[Ni(SO3)(H2O)5](aq), octahedral, triplet, ligand bound by 1 O; ligand, in any protonation state: sulfite by ωB97M-V/SMD//B3LYP-D4 with no outer waters => Wiberg bond order from Ni to the ligand's O 0.23, lowest Wiberg bond order from Ni to water 0.14, highest Wiberg bond order from Ni to water 0.17